First-principles data

3C-silicon carbide, substitutional Ag on the Si site (Ag<sub>Si</sub>), net spin 2 μB at charge +1 and 3 μB at charge 0
functional: DD-r2SCAN + one-dimensional multiphonon theory with HSE06 coupling
remark: such values missed their lab check badly, and real capture can be far faster
direct multiphonon hole capture cross-section at 300 K, charge state 0: 4.5e-16 cm²